Computed values

With GW (G0W0 from r²SCAN), we obtain for Ge4 Pb1 Si10 Sn1 (Amm2) (-0.75% biaxial strain in the (010) plane) a calculated band gap of 0.84 eV. Calculations on β-tetrathiafulvalene (C6H4S4) (at 4 GPa) with DD-r²SCANH yield a calculated band gap of 2.75 eV. With DFT-r2SCAN, we obtain for Ag1 Co3 Nb1 Ta1 (R3m) a calculated band gap of 0.00 eV. With HISS+SOC, we obtain for Ag2CuAu9 (C2/m) a calculated band gap of 0.00 eV. With LAK, we obtain for TiS (P63/mmc) a calculated band gap of 0.00 eV. With OFR2, we obtain for Ca1 Cu1 O2 (Cmmm) (-3% biaxial strain in the (010) plane) a calculated band gap of 0.00 eV. Experiment gives unstrained Ca1 Cu1 O2 (P4/mmm) a band gap of 1.5 eV. Calculations on Mg4 S2 Se1 Te1 (P3m1) (-1% biaxial strain in the (0001) plane) with HSE06@PBE yield a calculated band gap of 2.15 eV. Calculations on Al1 Na1 Se2 (I-42d) (on the lattice of AgAlSe2) with DFT-HSE06 yield a calculated band gap of 4.22 eV. With DFT-PBEsol, we obtain for Co1 Ga1 Ni6 (P4/mmm) a calculated band gap of 0.00 eV. Calculations on Ga1 Mg1 Ni1 (I4mm) with DFT-r2SCAN yield a calculated band gap of 0.00 eV. Calculations on Ba4 Bi1 Br1 Te2 (I4/mmm) with PBEsol0 yield a calculated band gap of 1.69 eV. Calculations on Cl6 Ge2 Pb1 (C2/m) with DFT-HSE06 yield a calculated band gap of 3.81 eV. Calculations on Nb11 W1 (Immm) (+0.75% uniaxial strain along [010]) with DFT-HSE06 yield a calculated band gap of 0.00 eV. Calculations on Hg3 Pb1 Te4 (Cm) with rMS-RPBEl (remark: doubtful: a label or description may not fit the structure that was computed) yield a calculated band gap of 0.00 eV. With B1WC, we obtain for In2 O7 Ti2 (C2/m) (-2% biaxial strain in the (001) plane) a calculated band gap of 4.70 eV. Calculations on VCo2Si (Fm-3m) with DFT-HSE06 yield a calculated band gap of 0.00 eV. With DFT-HSE06, we obtain for KMnF3 (I4/mcm) (-3% uniaxial strain along [001]) (remark: not the ground state) a calculated band gap of 3.67 eV. With DFT-HSE06, we obtain for Ag5 Ga1 Mn2 (P2/m) a calculated band gap of 0.00 eV. Calculations on Ga3 In2 P5 (Imm2) (+1.6% biaxial strain in the (100) plane, other dimensions held) with DFT-HSE06 yield a calculated band gap of 1.61 eV. When Ga0.6In0.4P (alloy, F-43m) is measured, the optical gap is 1.85 eV (approximate, 3.5-4 nm film made by ion implantation on GaP(111), optical absorption). With PBEsol+DMFT, we obtain for TiAg2Al (P4/mmm) a calculated band gap of 0.00 eV. With M08-SO, we obtain for C20H10N4O2 (P-1) (at 2 GPa) a calculated band gap of 4.06 eV. With r²SCAN+D3(BJ), we obtain for C4H6I2N2Zn (Cmcm) (at 2 GPa) a calculated band gap of 3.99 eV. Calculations on Br1 Cl3 Ga1 Li1 (P1) with DD-PBE0 yield a calculated band gap of 7.51 eV. With DFT-HSE06, we obtain for Cu1 Te2 Zn1 (P3m1) a calculated band gap of 0.00 eV.